First-principles data

crystal & symmetry & system & method & remark & result & expt. \\
\hline
Nb$_3$VSe$_8$ & Imm2, #44 & - & rVV10 & - & magnetic moment 0.2 μB/atom & - \\
Sr$_2$ZnPAs & P2$_1$/m, #11 & - & PBEsol+D3(BJ) & - & calculated direct gap E$_g$,dir 0.461 eV & - \\
WCo & R-3m, #166 & (10-10)-oriented surface, 4.6 Å thick film & GGA-PBEsol & - & magnetic moment 0.2 μB/atom & - \\
Fe6Ga2Al & C2/m & (100) surface, 7.9 Å film & GGA-PBEsol & doubtful: the cells may differ in a second way, such as a distortion that only some of them made, so their differences needn't come from the stated change & magnetic moment 1.6 μB/atom & - \\
Ba$_2$SrRuO$_6$ & R-3, #148 & Cl incorporated on the O sublattice (Cl$_{O}$), on 1 of 24 sublattice sites & HSE & not the ground state & net spin magnetic moment per cell 9 Bohr magnetons; maximum local spin moment 1.808 Bohr magnetons & - \\
InAl$_3$As$_2$Sb$_2$ & P3m1, #156 & (11-20)-oriented surface, 10.6 Å thick film & MS-B86bl & doubtful: it includes the strain energy of another functional's geometry & surface formation energy 0.4 J m-2 & - \\
Sn$_4$As$_3$S & Cmmm, #65 & neutral antisite Sn on the As sublattice (Sn$_{As}$) (site 1 of 2), periodic cell with 32 atoms & GGA-PBEsol & - & electronic density of states near the Fermi level (within about 0.4 eV) 0.424 states/eV per atom & - \\
Rh$_4$GaAl$_3$ & P4/mmm, #123 & - & vdW-DF-C09 & - & electronic density of states near the Fermi level (within about 0.4 eV) 0.376 states/eV per atom & - \\
Fr$_3$FeF$_6$ & Fm-3m, #225 & (110)-oriented surface, 6.8 Å thick film & sX-LDA & - & maximum local spin moment 4.595 Bohr magnetons & - \\
Rb$_2$OsCl$_4$Br$_2$ & I4/mmm, #139 & - & SevenNet-l3i5 (machine-learned potential) & - & Voigt–Reuss–Hill shear modulus 3.91 GPa; Young's modulus (Voigt–Reuss–Hill average) 10.34 GPa; elastic stiffness coefficient c$_{11}$ 16.02 GPa; elastic stiffness coefficient c$_{12}$ 5.91 GPa; elastic stiffness coefficient c$_{13}$ 7.86 GPa; elastic stiffness coefficient c$_{33}$ 12.78 GPa & - \\
RbNaSe & P4/nmm, #129 & neutral O in an interstitial position (O$_{i}$), periodic cell with 24 atoms & M05-2X & - & calculated widest band gap in the vicinity of the Fermi level 5.180 eV; calculated E$_{LUMO}$ − E$_{HOMO}$ 5.180 eV & - \\
Al$_2$GaP$_2$As & Imm2, #44 & (010)-oriented surface, 7.8 Å thick film & r²SCAN & - & EA 4.2 eV & - \\
Rh$_4$NiZn & C2/m, #12 & (010)-oriented surface, 7.9 Å thick film & r2SCAN+rVV10 & - & surface formation energy 2.9 J m-2 & - \\
HfZrTi2N4 & P4mm & (110) surface, 6.6 Å film & HSE & - & electronic density of states near the Fermi level (within about 0.2 eV) 0.241 states/eV per atom & - \\
VTaO$_4$ & P2/c, #13 & neutral vacant vanadium site (Va$_{V}$), periodic cell with 24 atoms & HSE & - & calculated E$_{LUMO}$ − E$_{HOMO}$ 2.182 eV; net spin magnetic moment per cell 3 Bohr magnetons; maximum local spin moment 0.859 Bohr magnetons & - \\
TlAlPo$_2$ & I4/mcm, #140 & (101)-oriented surface, 8.1 Å thick film & HSE12 & - & EA 3.3 eV & - \\
Cd$_2$Hg$_2$SeTe$_3$ & P-4m2, #115 & Ga incorporated on the Hg sublattice (Ga$_{Hg}$), on 1 of 8 sublattice sites & r2SCAN-L & doubtful: it includes the strain energy of another functional's geometry & substitution energy E$_{sub}$ -0.1 eV & - \\
Sc$_4$CSe$_3$ & Cmmm, #65 & - & BLYP & - & V/N 20 Å³/atom & - \\
MoCoNi$_2$ & I4/mmm, #139 & (100)-oriented surface, 3.5 Å thick film & HSE & - & electronic density of states near the Fermi level (within about 0.2 eV) 0.723 states/eV per atom & - \\
In$_3$Al$_2$P$_2$As$_3$ & Imm2, #44 & - & PET-OMat-S+D3(BJ) (machine-learned potential) & - & incompressibility 65 GPa & - \\
EuHgSnS4 & Ama2 & Ga substituting for Hg, 1 in 4 & GGA-PBEsol & - & electronic density of states near the Fermi level (within about 0.4 eV) 1.299 states/eV per atom; spin polarization near the Fermi level 94.48 %; net spin magnetic moment per cell 27 Bohr magnetons; maximum local spin moment 6.710 Bohr magnetons & - \\
CdZn$_2$S$_3$ & P31m, #157 & (10-10)-oriented surface, 17.5 Å thick film & HSE & - & calculated band-gap energy 3.0 eV & - \\
PdPt$_2$Sb$_2$ & R-3m, #166 & (11-20)-oriented surface, 8.0 Å thick film & SG4 & - & electronic density of states near the Fermi level (within about 0.2 eV) 0.516 states/eV per atom & - \\
HfZrTi$_6$Ge$_4$ & Amm2, #38 & - & r²SCAN & - & V/N 17 Å³/atom & - \\
Ru$_2$GaB & C2/c, #15 & - & GGA-PBEsol & - & electronic density of states near the Fermi level (within about 0.4 eV) 0.427 states/eV per atom & - \\
HfTiB$_4$ & I-4m2, #119 & - & r²SCAN & - & a-axis lattice constant 3.205 Å; unit-cell edge length c 10.75 Å; D$_{calc}$ 8.114 g/cm³; mean nearest-neighbour (NN) spacing 1.989 Å; smallest interatomic separation 1.719 Å & - \\
ZrSn$_2$O$_6$ & P-31m, #162 & neutral vacant Sn site (Va$_{Sn}$), pure-element reservoirs, 27-atom supercell & r2SCAN+D3(BJ) & - & formation energy E$_f$ 12.0 eV & - \\
Co$_3$AgCu$_2$ & Cm, #8 & - & GGA-PBEsol & - & a-axis lattice constant 13.27 Å; cell length b 2.566 Å; unit-cell edge length c 4.417 Å & - \\
Hf$_2$Se$_3$ & P2$_1$/m, #11 & neutral vacant Se site (Va$_{Se}$) (5-fold site), periodic cell with 30 atoms & r²SCAN & - & average outward breathing displacement of the defect's nearest neighbours -0.034 Å; maximum atomic displacement in the host lattice 0.125 Å & - \\
Cs2WBr6 & Fm-3m & (111) surface, 18.3 Å film & r2SCAN+D3(BJ)-ATM & - & electronic density of states near the Fermi level (within about 0.2 eV) 1.378 states/eV per atom & - \\
B$_{13}$C$_2$ & R-3m, #166 & - & r²SCAN & - & a-axis lattice constant 5.646 Å; unit-cell edge length c 12.09 Å & a = 5.67, c = 12.19 Å \\
K4H3Cl & Cmmm & neutral H vacancy (site 1 of 2), 48-atom cell & GW (G0W0@r2SCAN) & - & calculated E$_{LUMO}$ − E$_{HOMO}$ 2.872 eV & - \\